Task: estimate the a learned potential result for amorphous Si0.16Sb0.24Te0.258Se0.342.
Answer: mass density ρ_m 4.569 g/cm3, number density 29.38 atoms/nm³ and average coordination number 2.727

Task: estimate the r²SCAN result for amorphous Zr89Al11 oxynitride with 12% N (remark: a learned potential made the glass).
Answer: static dielectric constant ε_0 23.3

Task: estimate the r²SCAN result for amorphous Si10Se76S14 (remark: a learned potential made the glass).
Answer: static dielectric constant ε_0 6.70

Q: What does r²SCAN give for amorphous aluminum zirconium oxynitride (Zr/(Al+Zr) = 0.21, N/(N+O) = 0.25) (remark: a learned potential made the glass)?
A: The static dielectric constant ε_0 is 12.7.

Q: What does r²SCAN+rVV10 give for amorphous silicon yttrium oxynitride (Y/(Si+Y) = 0.06, N/(N+O) = 0.94) (remark: a learned potential made the glass)?
A: The material density is 3.197 g/cm3, the elastic modulus (E) is 240 GPa, the mean coordination of the cations is 4.16, the avg. bond length is 1.801 Å and the formation energy is -1.24 eV atom⁻¹.

Q: What does r²SCAN with HSE06's shift give for amorphous Hf0.61Ta0.26Al0.13O2.06 (remark: a learned potential made the glass)?
A: The theoretical Tauc bandgap E_g is 4.86 eV and the n at 633 nm is 2.098.

Q: What does a learned potential give for amorphous Si0.39Sr0.39Ta0.22O1.72?
A: The mass density ρ_m is 4.563 g/cm3, the number density is 66.48 atoms/nm³ and the average cation CN is 5.591.

Q: What does r²SCAN with HSE06's shift give for amorphous As0.17Sb0.5Se0.24S0.09 (remark: a learned potential made the glass; this method failed a lab check: Tauc gap, between like materials)?
A: The theoretical Tauc bandgap E_g is 0.563 eV.

Q: What does r²SCAN with HSE06's shift give for amorphous Sn0.68Ga0.21Zn0.11O1.78 (remark: a learned potential made the glass)?
A: The n at 633 nm is 2.059.

Q: What does r²SCAN with HSE06's shift give for amorphous Ta0.71Zr0.29O2.35 (remark: a learned potential made the glass)?
A: The theoretical Tauc bandgap E_g is 4.70 eV and the n at 633 nm is 2.144.

Task: estimate the r²SCAN with HSE06's shift result for amorphous Ge0.11As0.22Te0.25Se0.42 (remark: a learned potential made the glass; this method failed a lab check: Tauc gap, between like materials).
Answer: theoretical Tauc bandgap E_g 1.24 eV

Q: What does r²SCAN with HSE06's shift give for amorphous In0.91Sn0.09Ox (remark: a learned potential made the glass)?
A: The n at 633 nm is 2.158.